Simulation summary

HgCdSeS (space group R3m), V_Hg, growth conditions giving the lowest defect formation energy / r2SCAN+rVV10 with HSE06 band edges (remark: further charges may be stable) / energy of defect formation with the Fermi level at the gap centre: 1.41 eV